DFT results

hexagonal La2O3 (P-3m1), F substituting for O (4-fold site), 1 in 18
functional: SevenNet-0+D3(BJ) (machine-learned potential)
substitution energy: -0.18 eV

AlScY$_2$N$_4$ (#166), O$_\text{N}$ (next to 3 Al and 3 Y), site fraction 1/16
functional: BLYP
remark: doubtful: it includes the strain energy of another functional's geometry
substitution energy: -2.95 eV

β-tin Si (#141), As$_\text{Si}$, site fraction 1/32
functional: revPBE
remark: doubtful: it includes the strain energy of another functional's geometry
substitution energy: 0.35 eV

marcasite-type NiSb$_2$, Pb$_\text{Sb}$, site fraction 1/16
functional: PET-OMAD-S (machine-learned potential)
substitution energy: 0.44 eV

AlGaAs$_2$ (#1), Mg$_\text{Al}$ (site 1 of 3), site fraction 1/6
functional: WC
remark: doubtful: it includes the strain energy of another functional's geometry
substitution energy: 0.82 eV

GeSi$_2$C$_2$Sn (#156), P$_\text{C}$ (next to 4 Si), site fraction 1/8
functional: LAK
remark: doubtful: it includes the strain energy of another functional's geometry
substitution energy: -1.15 eV

Ga$_2$PtLi (#225), Sn$_\text{Ga}$, site fraction 1/16
functional: GGA-PBEsol
substitution energy: 0.57 eV

GeSi$_4$C$_5$ (#82), In$_\text{Ge}$, site fraction 1/4
functional: PBE+D3(BJ)
remark: doubtful: it includes the strain energy of another functional's geometry
substitution energy: 2.82 eV

GaIn$_4$As$_5$ (#8), N$_\text{As}$ (site 1 of 5), site fraction 1/15
functional: PBE+D3(BJ)
remark: doubtful: it includes the strain energy of another functional's geometry
substitution energy: 0.98 eV

Ti$_3$CN$_2$ (#164), O$_\text{N}$, site fraction 1/8
functional: GGA-PBEsol
remark: doubtful: it includes the strain energy of another functional's geometry
substitution energy: -1.38 eV

Al$_2$NbTi$_3$C$_2$ (#156), B$_\text{C}$ (next to 6 Ti), site fraction 1/8
functional: PET-OMAD-S (machine-learned potential)
substitution energy: 1.60 eV

SnSSe (#10), I$_\text{Se}$, site fraction 1/8
functional: r²SCAN+rVV10
remark: doubtful: it includes the strain energy of another functional's geometry
substitution energy: 0.21 eV